Calculated properties

Calculations on a missing Ba atom in BaLa2ZnO5 [No. 140] with r2SCAN with HSE06 band edges (remark: further charges may be stable) yield a (2+/1-) charge transition level above the VBM of 0.31 eV, a (2+/1-) charge transition level below the CBM of 4.34 eV, a (1-/2-) charge transition level above the VBM of 0.62 eV and a (1-/2-) charge transition level below the CBM of 4.03 eV.

With HSE, we obtain for Si incorporated on the Ga sublattice in GaAl4P5 [No. 44] a (1+/0) charge transition level above the VBM of 2.23 eV and a (1+/0) charge transition level below the CBM of 0.05 eV.

With HSE, we obtain for Fe incorporated on the Zn sublattice in Ag2ZnSiS4 [No. 7] a (1+/0) charge transition level above the VBM of 0.28 eV, a (1+/0) charge transition level below the CBM of 2.67 eV, a (0/1-) charge transition level above the VBM of 2.87 eV and a (0/1-) charge transition level below the CBM of 0.09 eV.

Calculations on a missing P atom in ZnAlPSe [No. 160] with HSE (remark: further charges may be stable) yield a (1-/2-) charge transition level above the VBM of 2.25 eV, a (1-/2-) charge transition level below the CBM of 0.66 eV, a (2-/3-) charge transition level above the VBM of 2.74 eV and a (2-/3-) charge transition level below the CBM of 0.17 eV.

With r2SCAN with HSE06 band edges, we obtain for Pd on the Pt site in MgPdPt2O6 [No. 65] (remark: further charges may be stable) a (0/1-) charge transition level above the VBM of 1.48 eV and a (0/1-) charge transition level below the CBM of 0.69 eV.

Calculations on N on C's site next to O on C's site in C [Fd-3m] with r²SCAN yield a (1+/0) charge transition level above the VBM of 1.81 eV and a (0/1-) charge transition level above the VBM of 3.78 eV.

With HSE, we obtain for a defect pair of Zn incorporated on the Ga sublattice and S incorporated on the O sublattice in β-Ga2O3 a (3+/1+) charge transition level above the VBM of 1.74 eV, a (3+/1+) charge transition level below the CBM of 2.45 eV, a (1+/1-) charge transition level above the VBM of 1.97 eV and a (1+/1-) charge transition level below the CBM of 2.22 eV.

Calculations on V on Cu's site in Cu3VTe3S [R3m] with r2SCAN with HSE06 band edges yield a (1+/0) charge transition level above the VBM of 0.26 eV, a (1+/0) charge transition level below the CBM of 0.79 eV, a (0/1-) charge transition level above the VBM of 0.79 eV and a (0/1-) charge transition level below the CBM of 0.26 eV.